formula & space group & method & remark & formation energy [eV per atom] \\
\hline
MgSiAsP & I2$_1$2$_1$2$_1$ & PET-OMat-S (machine-learned potential) & - & -0.36 \\
Sn$_4$GeSeTe$_4$ & R3m & SevenNet-0 (machine-learned potential) & - & -0.29 \\
Ag$_4$Ge$_2$S$_2$Te$_3$Se & P1 & DFT (LDA) & - & -0.10 \\
NaYRuH$_6$ & F$\bar{4}$3m & DFT-PBEsol & - & -0.55 \\
V$_2$CuGa & P4/mmm & rMS-RPBEl & - & -0.18 \\
Al4NPAs2 & Amm2 & hybrid DFT (HSE06) & - & -0.59 \\
NaHgBiF$_6$ & P3 & RPA@r²SCAN & doubtful: it includes the strain energy of another functional's geometry & -2.28 \\
LaSc2NO2 & P-3m1 & MACE-MPA-0 (machine-learned potential) & - & -2.68 \\
BaIrNiCu & R3m & hybrid DFT (HSE06) & - & -0.06 \\
HgPbSnSe$_3$ & P3m1 & PET-MAD-S 1.6 (machine-learned potential) & - & -0.40 \\
tetragonal La3AuN3 & #123 & r²SCAN+SOC & - & -1.35 \\
Pd$_2$CdCu$_3$ & P4/mmm & BEEF-vdW & - & -0.10 \\